DFT results

1. WHfS3Te in P3m1, at 1 GPa: r2SCAN+D3(BJ) density of states within about 0.2 eV of the Fermi level 0.390 states/eV per atom
2. HAlO2 in Pnma, at the lattice parameters of HGaO2: PBEsol hole mass (harmonic mean over directions) 3.396 m_e
3. GaAlNAs in Pmm2: PBE density of states within about 0.2 eV of the Fermi level 0.163 states/eV per atom, mean Fermi velocity 4.737 10⁵ m/s
4. barium zirconium germanide (BaZrGe2) in Pmn2_1, ε = +2% along [010], all other strain components zero: MACE-MPA-0 (machine-learned potential) energy relative to the unstrained cell 2.482 meV/atom, uniaxial stress, positive in tension 1.516 GPa